When the (110) cadmium oxide surface (F-43m) (7.2 Å slab) is calculated with PBE (remark: doubtful: it includes the strain energy of another functional's geometry), the surface energy per unit area is 0.7 J m⁻². Experimentally, CdO (Fm-3m) has a mean surface energy of 0.5 J/m² (rough surface enthalpy from heat of dissolution of powder, heat of solution calorimetry).

We ran r2SCAN on the (001) orthorhombic nickel germanide surface (8.6 Å slab) and found that its surface energy per unit area is 1.6 J m⁻².

We ran PBEsol on the (11-20) Ca2Y2CAs2 surface (P-6m2) (4.2 Å slab) and found that its surface energy per unit area is 0.7 J m⁻².

We ran PBE on the (010) surface of FeCo2Pt3 intermetallic (C2/m) (7.6 Å slab) and found that its surface energy per unit area is 2.1 J m⁻².

When the (11-20) silicon carbide surface (P3m1) (7.7 Å slab) is calculated with non-SCC DFTB (tight binding), the surface energy per unit area is 2.4 J m⁻². In the lab, SiC (hexagonal, P63mc) shows a mean surface energy of 3 J/m².

We ran PET-OMat-S (machine-learned potential) on the (001) surface of lanthanum manganese silicide (LaMnSi2) (Cmcm) (10.0 Å slab) and found that its surface energy per unit area is 1.3 J m⁻².

We ran PBEsol on the (100) Ga3AsSb2 surface (I-4m2) (10.6 Å slab) and found that its surface energy per unit area is 0.6 J m⁻².

When the (11-20) Ga3PAsSb surface (P3m1) (6.1 Å slab) is calculated with SevenNet-0 (machine-learned potential), the surface energy per unit area is 0.5 J m⁻².